DFT results

When Sn-doped 3C-SiC (F-43m) with 3.7% of the C sites substituted (1.8×10²¹ cm⁻³) (neutral dopants on a regular lattice, r2SCAN cell of the dopant-free crystal, SOC off) is calculated with HSE06 on r²SCAN geometries (remark: not checked against measurements; the valence band edge is ill-defined), the calculated mean energy of the Sn p level in the gap (above the valence band edge) is 1.24 eV, the calculated bottom of the Sn p level in the gap (above the valence band edge) is 1.04 eV, the calculated top of the Sn p level in the gap (above the valence band edge) is 1.54 eV, the electron occupancy of the Sn p-derived defect level in the gap is 100 % and the share on Sn of the Sn p level in the gap is 33 %.